formula; case; functional; remark; result
gaseous SiBr2; name: dibromosilylene; binary-encounter-Bethe (BEB) theory on G0W0 levels//ωB97X-D3(BJ); not checked against measurements; "electron-impact ionization rate coefficient (Maxwellian electrons, kT = 2 eV) 4.6e-16 m³/s; electron-impact ionization rate coefficient (Maxwellian electrons, kT = 3 eV) 3.7e-15 m³/s; electron-impact ionization rate coefficient (Maxwellian electrons, kT = 5 eV) 2.2e-14 m³/s; electron-impact ionization rate coefficient (Maxwellian electrons, kT = 10 eV) 1e-13 m³/s"
gaseous CoH2F; name: fluorodihydridocobalt; binary-encounter-Bethe (BEB) theory on Hartree-Fock orbitals with an ωB97M-V threshold; "not checked against measurements; its ionization threshold is unsure; a ground state's spin is unsure; a species has a lower, rearranged form"; "electron-impact ionization rate coefficient (Maxwellian electrons, kT = 2 eV) 5.5e-17 m³/s; electron-impact ionization rate coefficient (Maxwellian electrons, kT = 3 eV) 5.7e-16 m³/s"
gaseous Nb(SiMe3)Cl4; name: tetrachloro(trimethylsilyl)niobium; binary-encounter-Bethe (BEB) theory on Hartree-Fock orbitals with an ωB97M-V threshold; not checked against measurements; "electron-impact ionization rate coefficient (Maxwellian electrons, kT = 2 eV) 5.1e-16 m³/s; electron-impact ionization rate coefficient (Maxwellian electrons, kT = 3 eV) 4.5e-15 m³/s; electron-impact ionization rate coefficient (Maxwellian electrons, kT = 5 eV) 3.3e-14 m³/s; electron-impact ionization rate coefficient (Maxwellian electrons, kT = 10 eV) 1.8e-13 m³/s"
gaseous TiMe4; name: tetramethyltitanium; binary-encounter-Bethe (BEB) theory on G0W0 levels//ωB97X-D3(BJ); not checked against measurements; "electron-impact ionization rate coefficient (Maxwellian electrons, kT = 2 eV) 5.3e-16 m³/s; electron-impact ionization rate coefficient (Maxwellian electrons, kT = 3 eV) 4.2e-15 m³/s; electron-impact ionization rate coefficient (Maxwellian electrons, kT = 5 eV) 2.6e-14 m³/s; electron-impact ionization rate coefficient (Maxwellian electrons, kT = 10 eV) 1.3e-13 m³/s"
gaseous BCl2(AsH3); name: (arsine)dichloroboron; binary-encounter-Bethe (BEB) theory on G0W0 levels//ωB97X-D3(BJ); not checked against measurements; "electron-impact ionization rate coefficient (Maxwellian electrons, kT = 2 eV) 9.5e-16 m³/s; electron-impact ionization rate coefficient (Maxwellian electrons, kT = 3 eV) 5.2e-15 m³/s; electron-impact ionization rate coefficient (Maxwellian electrons, kT = 5 eV) 2.7e-14 m³/s; electron-impact ionization rate coefficient (Maxwellian electrons, kT = 10 eV) 1.2e-13 m³/s"
gaseous Ru(EtCp)Et(CO); name: carbonyl(ethyl)(ethylcyclopentadienyl)ruthenium; binary-encounter-Bethe (BEB) theory on Hartree-Fock orbitals with an ωB97M-V threshold; not checked against measurements; electron-impact ionization rate coefficient (Maxwellian electrons, kT = 2 eV) 1.3e-15 m³/s
gaseous Pd(PF3)3; name: tris(trifluorophosphine)palladium; binary-encounter-Bethe (BEB) theory on G0W0 levels//ωB97X-D3(BJ); not checked against measurements; "electron-impact ionization rate coefficient (Maxwellian electrons, kT = 2 eV) 3.8e-16 m³/s; electron-impact ionization rate coefficient (Maxwellian electrons, kT = 3 eV) 3e-15 m³/s; electron-impact ionization rate coefficient (Maxwellian electrons, kT = 5 eV) 2.1e-14 m³/s; electron-impact ionization rate coefficient (Maxwellian electrons, kT = 10 eV) 1.2e-13 m³/s"
gaseous PF4; name: phosphorus tetrafluoride; binary-encounter-Bethe (BEB) theory on G0W0 levels//ωB97X-D3(BJ); not checked against measurements; "electron-impact ionization rate coefficient (Maxwellian electrons, kT = 2 eV) 3e-17 m³/s; electron-impact ionization rate coefficient (Maxwellian electrons, kT = 3 eV) 3.5e-16 m³/s; electron-impact ionization rate coefficient (Maxwellian electrons, kT = 5 eV) 3.6e-15 m³/s; electron-impact ionization rate coefficient (Maxwellian electrons, kT = 10 eV) 2.8e-14 m³/s"
gaseous SnH(OH)2; name: hydridodihydroxotin; binary-encounter-Bethe (BEB) theory on G0W0 levels//ωB97X-D3(BJ); not checked against measurements; "electron-impact ionization rate coefficient (Maxwellian electrons, kT = 2 eV) 2.4e-16 m³/s; electron-impact ionization rate coefficient (Maxwellian electrons, kT = 3 eV) 1.9e-15 m³/s; electron-impact ionization rate coefficient (Maxwellian electrons, kT = 5 eV) 1.2e-14 m³/s; electron-impact ionization rate coefficient (Maxwellian electrons, kT = 10 eV) 5.9e-14 m³/s"
gaseous Ti(iPr)Cl3; name: trichloro(isopropyl)titanium; binary-encounter-Bethe (BEB) theory on G0W0 levels//ωB97X-D3(BJ); not checked against measurements; "electron-impact ionization rate coefficient (Maxwellian electrons, kT = 2 eV) 3.9e-16 m³/s; electron-impact ionization rate coefficient (Maxwellian electrons, kT = 3 eV) 3.8e-15 m³/s; electron-impact ionization rate coefficient (Maxwellian electrons, kT = 5 eV) 2.8e-14 m³/s; electron-impact ionization rate coefficient (Maxwellian electrons, kT = 10 eV) 1.5e-13 m³/s"
gaseous Si(NCO); name: (isocyanato)silicon; binary-encounter-Bethe (BEB) theory on G0W0 levels//ωB97X-D3(BJ); not checked against measurements; "electron-impact ionization rate coefficient (Maxwellian electrons, kT = 2 eV) 6e-16 m³/s; electron-impact ionization rate coefficient (Maxwellian electrons, kT = 3 eV) 3.2e-15 m³/s; electron-impact ionization rate coefficient (Maxwellian electrons, kT = 5 eV) 1.5e-14 m³/s; electron-impact ionization rate coefficient (Maxwellian electrons, kT = 10 eV) 6.5e-14 m³/s"
gaseous HfF2(OH)2; name: difluorodihydroxohafnium; binary-encounter-Bethe (BEB) theory on G0W0 levels//ωB97X-D3(BJ); not checked against measurements; "electron-impact ionization rate coefficient (Maxwellian electrons, kT = 2 eV) 7.6e-17 m³/s; electron-impact ionization rate coefficient (Maxwellian electrons, kT = 3 eV) 9.4e-16 m³/s; electron-impact ionization rate coefficient (Maxwellian electrons, kT = 5 eV) 8.3e-15 m³/s; electron-impact ionization rate coefficient (Maxwellian electrons, kT = 10 eV) 5.3e-14 m³/s"
gaseous Mo(NtBu)Cl; name: (tert-butylimido)chloromolybdenum; binary-encounter-Bethe (BEB) theory on G0W0 levels//ωB97X-D3(BJ); not checked against measurements; "electron-impact ionization rate coefficient (Maxwellian electrons, kT = 2 eV) 7.9e-16 m³/s; electron-impact ionization rate coefficient (Maxwellian electrons, kT = 3 eV) 5.8e-15 m³/s; electron-impact ionization rate coefficient (Maxwellian electrons, kT = 5 eV) 3.5e-14 m³/s; electron-impact ionization rate coefficient (Maxwellian electrons, kT = 10 eV) 1.7e-13 m³/s"
gaseous Zr(OEt)2; name: diethoxozirconium; binary-encounter-Bethe (BEB) theory on G0W0 levels//ωB97X-D3(BJ); "not checked against measurements; a ground state's spin is unsure; spin-contaminated"; "electron-impact ionization rate coefficient (Maxwellian electrons, kT = 2 eV) 2.9e-15 m³/s; electron-impact ionization rate coefficient (Maxwellian electrons, kT = 3 eV) 1.2e-14 m³/s; electron-impact ionization rate coefficient (Maxwellian electrons, kT = 5 eV) 4.6e-14 m³/s; electron-impact ionization rate coefficient (Maxwellian electrons, kT = 10 eV) 1.8e-13 m³/s"
gaseous IrOF3; name: trifluorooxoiridium; binary-encounter-Bethe (BEB) theory on G0W0 levels//ωB97X-D3(BJ); not checked against measurements; "electron-impact ionization rate coefficient (Maxwellian electrons, kT = 2 eV) 5.8e-17 m³/s; electron-impact ionization rate coefficient (Maxwellian electrons, kT = 3 eV) 7.2e-16 m³/s; electron-impact ionization rate coefficient (Maxwellian electrons, kT = 5 eV) 6.7e-15 m³/s; electron-impact ionization rate coefficient (Maxwellian electrons, kT = 10 eV) 4.7e-14 m³/s"
gaseous W(CO)5(thf); name: pentacarbonyl(tetrahydrofuran)tungsten; binary-encounter-Bethe (BEB) theory on G0W0 levels//ωB97X-D3(BJ); not checked against measurements; "electron-impact ionization rate coefficient (Maxwellian electrons, kT = 2 eV) 1.8e-15 m³/s; electron-impact ionization rate coefficient (Maxwellian electrons, kT = 3 eV) 9.7e-15 m³/s; electron-impact ionization rate coefficient (Maxwellian electrons, kT = 5 eV) 4.9e-14 m³/s; electron-impact ionization rate coefficient (Maxwellian electrons, kT = 10 eV) 2.3e-13 m³/s"
gaseous TiCl4(NMe3); name: tetrachloro(trimethylamine)titanium; binary-encounter-Bethe (BEB) theory on Hartree-Fock orbitals with an ωB97M-V threshold; not checked against measurements; "electron-impact ionization rate coefficient (Maxwellian electrons, kT = 2 eV) 3.3e-16 m³/s; electron-impact ionization rate coefficient (Maxwellian electrons, kT = 3 eV) 3.4e-15 m³/s"
gaseous AlHI2; name: hydridodiiodoaluminium; binary-encounter-Bethe (BEB) theory on G0W0 levels//ωB97X-D3(BJ); not checked against measurements; "electron-impact ionization rate coefficient (Maxwellian electrons, kT = 2 eV) 6.8e-16 m³/s; electron-impact ionization rate coefficient (Maxwellian electrons, kT = 3 eV) 5.2e-15 m³/s; electron-impact ionization rate coefficient (Maxwellian electrons, kT = 5 eV) 3e-14 m³/s; electron-impact ionization rate coefficient (Maxwellian electrons, kT = 10 eV) 1.3e-13 m³/s"
gaseous VCl3(NHMe); name: trichloro(methylamido)vanadium; binary-encounter-Bethe (BEB) theory on G0W0 levels//ωB97X-D3(BJ); not checked against measurements; "electron-impact ionization rate coefficient (Maxwellian electrons, kT = 2 eV) 3.8e-16 m³/s; electron-impact ionization rate coefficient (Maxwellian electrons, kT = 3 eV) 3.6e-15 m³/s; electron-impact ionization rate coefficient (Maxwellian electrons, kT = 5 eV) 2.5e-14 m³/s; electron-impact ionization rate coefficient (Maxwellian electrons, kT = 10 eV) 1.3e-13 m³/s"
gaseous SeCl(NHMe); name: chloro(methylamido)selenium; binary-encounter-Bethe (BEB) theory on G0W0 levels//ωB97X-D3(BJ); not checked against measurements; "electron-impact ionization rate coefficient (Maxwellian electrons, kT = 2 eV) 4.9e-16 m³/s; electron-impact ionization rate coefficient (Maxwellian electrons, kT = 3 eV) 3.6e-15 m³/s; electron-impact ionization rate coefficient (Maxwellian electrons, kT = 5 eV) 2.1e-14 m³/s; electron-impact ionization rate coefficient (Maxwellian electrons, kT = 10 eV) 1e-13 m³/s"
gaseous CuCl(N2); name: chloro(dinitrogen)copper; binary-encounter-Bethe (BEB) theory on G0W0 levels//ωB97X-D3(BJ); not checked against measurements; "electron-impact ionization rate coefficient (Maxwellian electrons, kT = 2 eV) 2.4e-16 m³/s; electron-impact ionization rate coefficient (Maxwellian electrons, kT = 3 eV) 1.9e-15 m³/s; electron-impact ionization rate coefficient (Maxwellian electrons, kT = 5 eV) 1.1e-14 m³/s; electron-impact ionization rate coefficient (Maxwellian electrons, kT = 10 eV) 5.9e-14 m³/s"
gaseous Pt(MeCp); name: (methylcyclopentadienyl)platinum; binary-encounter-Bethe (BEB) theory on Hartree-Fock orbitals with an ωB97M-V threshold; not checked against measurements; "electron-impact ionization rate coefficient (Maxwellian electrons, kT = 2 eV) 1.5e-15 m³/s; electron-impact ionization rate coefficient (Maxwellian electrons, kT = 3 eV) 8.1e-15 m³/s"
gaseous Ag(CNMe); name: (methyl isocyanide)silver; binary-encounter-Bethe (BEB) theory on G0W0 levels//ωB97X-D3(BJ); not checked against measurements; "electron-impact ionization rate coefficient (Maxwellian electrons, kT = 2 eV) 2.3e-15 m³/s; electron-impact ionization rate coefficient (Maxwellian electrons, kT = 3 eV) 8.8e-15 m³/s; electron-impact ionization rate coefficient (Maxwellian electrons, kT = 5 eV) 3.2e-14 m³/s; electron-impact ionization rate coefficient (Maxwellian electrons, kT = 10 eV) 1.2e-13 m³/s"
gaseous WO2(NH2)2; name: diamidodioxotungsten; binary-encounter-Bethe (BEB) theory on G0W0 levels//ωB97X-D3(BJ); not checked against measurements; "electron-impact ionization rate coefficient (Maxwellian electrons, kT = 2 eV) 2.5e-16 m³/s; electron-impact ionization rate coefficient (Maxwellian electrons, kT = 3 eV) 2.2e-15 m³/s; electron-impact ionization rate coefficient (Maxwellian electrons, kT = 5 eV) 1.6e-14 m³/s; electron-impact ionization rate coefficient (Maxwellian electrons, kT = 10 eV) 8.5e-14 m³/s"